{"formula": "OH-terminated amorphous HfO2 (6.7 OH nm⁻²)", "case": "Sn atom (bonded to 4 N, and to O of the surface) of intact adsorbed Sn(NMe2)4, θ = 0.84 nm⁻²", "xc": "PBEsol ΔSCF on r2SCAN+rVV10 geometries", "remark": "its lab check passed, but had no case like this; one small patch, and a learned potential made the glass; its calibration, in a metal, may not carry over; at best metastable, as a reacted form is lower; a bond of the surface opens", "core-level Sn 3d5/2 binding energy (from the vacuum level of the adsorbate-free surface, calibrated to one measured line) [eV]": 490.84}
{"formula": "bare NiAl(110)", "case": "Sn atom (in ClSn; bonded to Cl, and to Ni of the surface) of reacted SnCl4 (split into Cl3Sn (on Al and Ni) and Cl (on Al and Ni)), coverage 1.08 per nm²", "xc": "r2SCAN ΔSCF on r2SCAN+rVV10 geometries", "remark": "its lab check passed, but had no case like this; its calibration, in a metal, may not carry over; other products may be lower", "core-level Sn 3d5/2 binding energy (from the Fermi level, calibrated to one measured line) [eV]": 485.68}
{"formula": "Ir(111) (clean surface)", "case": "Sn atom (in Cl3Sn; bonded to 3 Cl, and to Ir of the surface) of reacted SnCl4 (split into Cl3Sn (on Ir) and Cl (on Ir)), θ = 0.98 nm⁻²", "xc": "PBEsol ΔSCF on r2SCAN+rVV10 geometries", "remark": "its lab check passed, but had no case like this; its calibration, in a metal, may not carry over; other products may be lower", "core-level Sn 3d5/2 binding energy (from the Fermi level, calibrated to one measured line) [eV]": 485.35}
{"formula": "α-cristobalite SiO2(101) with 4.9 single silanols per nm²", "case": "Sn atom (in C6H18N3O3Sn; bonded to 3 N, and to O of the surface) of the adsorbed product of the step O-Sn(NMe2)3* + O3 → O-Sn(NMe2)2(NMeCH2-OOOH)* (earlier: Sn(NMe2)4 binds at O-H and loses NMe2 as HNMe2), coverage 0.61 per nm²", "xc": "r2SCAN ΔSCF on r2SCAN+rVV10 geometries", "remark": "its lab check passed, but had no case like this; its calibration, in a metal, may not carry over; the product may have lower forms", "core-level Sn 3d5/2 binding energy (from the vacuum level of the adsorbate-free surface, calibrated to one measured line) [eV]": 492.81}
{"formula": "amorphous Al2O3 on amorphous In3GaZn2O8", "case": "added Sn atom (bonded to 6 O at 2.03 to 2.12 Å; 6.6 Å into the amorphous In3GaZn2O8 from the interface) at Sn on In's site with added H (charge +2; 7.1 Å into the amorphous In3GaZn2O8 from the interface) in a stack", "xc": "HSE06 ΔSCF", "remark": "atoms' shifts narrowly missed their lab check; one small model of the interface", "core-level Sn 3d5/2 binding energy (from the valence band maximum of amorphous In3GaZn2O8, calibrated to one measured line) [eV]": 484.72}
{"formula": "Si(100)-(2×1):H with H–Si–Si–H dimers", "case": "Sn atom (in Cl3Sn; bonded to 3 Cl, and to Si of the surface) of reacted SnCl4 (split into Cl3Sn (on Si) and Cl (on Si)), θ = 0.85 nm⁻²", "xc": "HSE06 ΔSCF on r2SCAN+rVV10 geometries", "remark": "its lab check passed, but had no case like this; its calibration, in a metal, may not carry over; other products may be lower", "core-level Sn 3d5/2 binding energy (from the vacuum level of the adsorbate-free surface, calibrated to one measured line) [eV]": 491.68}
{"formula": "gaseous tin tetrafluoride (SnF4)", "case": "Sn atom (bonded to 4 F), isolated molecular species", "xc": "RPBE ΔSCF on r2SCAN+rVV10 geometries", "remark": "its calibration, in a metal, may not carry over", "core-level Sn 3d5/2 binding energy (from the vacuum level, calibrated to one measured line) [eV]": 495.76}
{"formula": "bare NiSi (010) substrate (Pnma axes, b < a, c)", "case": "Sn atom (bonded to 4 Cl, and to Si of the surface) of intact adsorbed SnCl4, θ = 0.89 nm⁻²", "xc": "PBEsol ΔSCF on r2SCAN+rVV10 geometries", "remark": "its lab check passed, but had no case like this; the thin slab distorts; the surface is metastable, as it has a lower form; partly dissociated, with a bond stretched by over 18%; its calibration, in a metal, may not carry over; at best metastable, as a reacted form is lower", "core-level Sn 3d5/2 binding energy (from the Fermi level, calibrated to one measured line) [eV]": 486.27}
{"formula": "gaseous tin dichloride (SnCl2)", "case": "Sn atom (bonded to 2 Cl), isolated molecular species", "xc": "PBEsol ΔSCF on r2SCAN+rVV10 geometries", "remark": "its calibration, in a metal, may not carry over", "core-level Sn 3d5/2 binding energy (from the vacuum level, calibrated to one measured line) [eV]": 494.05}